DFT results

crystal & symmetry & case & functional & result \\
\hline
GeSi$_4$C$_5$ & #119 & lattice parameters set to PbSi$_4$C$_5$ values & GFN1-xTB (tight binding) & calculated smallest direct gap 2.334 eV \\
GeSi$_{15}$ & #38 & - & PBEsol & lattice constant a 3.861 Å; lattice constant b 7.722 Å; lattice constant c 21.77 Å; density 2.527 g/cm³; mean distance to the nearest neighbour 2.357 Å; shortest distance from Si to its first shell of neighbours 2.351 Å \\